Simulation summary

At the TM level, hexagonal Lu2TeSeH2 in P-6m2 (2 + 2 superlattice) shows a mean atomic volume of 16.4 A^3/atom.
According to MACE-MPA-0 (machine-learned potential), trigonal Lu3As2S in P-3m1 has an elastic stiffness c44 of 69.12 GPa, a Poisson's ratio (Voigt–Reuss–Hill average) of 0.231, an isotropic aggregate VP of 4.241 km/s, an aggregate shear-wave velocity VS of 2.507 km/s and an elastic Debye temperature θD of 295.3 K.